## non-crystalline InGaZnO4 formed by cooling at 270 kelvin per picosecond, O atom (bonded to 2 In and 1 Ga; 3.76 Å from the defect) at an O vacancy with one H 2.7 Å away (charge -1; as H on metal; the missing O was bonded to 1 In, 1 Ga and 1 Zn; the metals nearest to the vacant site are In at 1.3 Å, Ga at 1.6 Å, Zn at 2.7 Å, In at 3.1 Å and Ga at 3.4 Å)
DFT (r2SCAN) results
remark: not checked against measurements; a learned potential made the glass; metals trap two of the electrons, and in HSE06 such forms are almost never as stable as charge +1; without the cell's charged background, about 0.2 eV higher per unit of positive charge; with the core hole its sign may differ
initial-state O 1s binding-energy shift (relative to its element's mean in the defect-free film): -0.12 eV
initial-state O 1s binding-energy shift (relative to the same atom without the defect): 0.06 eV